DFT results

LAK on r2SCAN geometries predicts that a Zn atom (bonded to 4 O; 2.43 Å from the defect) at interstitial H (charge +1; as a hydroxyl; nearest metals Zn at 2.4 Å, In at 2.6 Å, In at 2.9 Å, In at 3.1 Å and Ga at 3.2 Å) in amorphous InGaZnO4 of low density (5.24 g/cm³) (remark: such values missed their lab check; a learned potential made the glass) has a nuclear quadrupole coupling constant C_Q of ⁶⁷Zn of -21.3 MHz.